tetragonal thorium palladium selenide Th2Pd2Se (I4/mmm) | r2SCAN+rVV10 | computed VBM–CBM gap 0.00 eV
β-PbO (Pbcm) | r2SCAN+rVV10 | D_calc 9.64 g/cm3 | decomposition energy ΔE_d (compound minus competing phases) -193 meV atom⁻¹ | cohesive energy per atom 4.24 eV atom⁻¹ [measured: density = 9.64 g/cm³ (yellow, orthorhombic (massicot), 303 K, X-ray), cohesive energy = 3.4134 eV per atom (yellow, 0 K)]
trigonal copper magnesium hafnium selenide Cu2MgHfSe4 (P-3m1) | DFT-r2SCAN | D_calc 6.45 g/cm3 | cohesive energy per atom 4.17 eV atom⁻¹ | DOS at the Fermi level 0.322 per eV per atom
orthorhombic RbHg2 intermetallic (Imma) | DFT-r2SCAN | computed VBM–CBM gap 0.00 eV
monoclinic CaHgOBr2 (P21/m) | DFT-r2SCAN | electronic part of the relative permittivity at the r²SCAN level 3.82
triclinic cesium arsenide Cs3As7 (P1), gap: own, wavelength: 589, thickness: 500 | DFT-r2SCAN | computed energy of the absorption threshold above the fundamental gap 0.19 eV | computed Kane parameter E_p for the transition across the lowest direct bandgap 0.61 eV
rhombohedral thallium barium vanadium oxide Tl4BaV2O8 (R-3m) | r2SCAN+rVV10 | ΔE_f -2.13 eV atom⁻¹
3R-ZrCl2 (R3m) | r2SCAN+rVV10 | CBM effective mass 0.86 m₀
orthorhombic calcium lead oxide CaPbO3 (Cmcm), temperature: 300 | Boltzmann equation in PET-MAD (on a structure that the potential relaxed and DFT didn't) | phonon mean free path at which the normalized cumulative κ_L reaches 0.5 (BTE with an MLFF, T = 300 K) 16.2 nm
cubic NaBaAu4 intermetallic (F-43m) | DFT-r2SCAN | mean atomic volume 22.6 Å³/atom
rhombohedral Lu2Ni2Zn15 intermetallic (R-3m) | PBEsol, at 300 K with vibrations | PBEsol volume at 300 K including vibrational effects 14.76 Å³/atom
orthorhombic sodium tin oxide Na2SnO2 (P212121), gap: G0W0 | the Bethe-Salpeter equation (on r2SCAN's bands, from G0W0's gap) | computed lowest dipole-allowed excitonic transition energy (using the G_0W_0 gap) 3.49 eV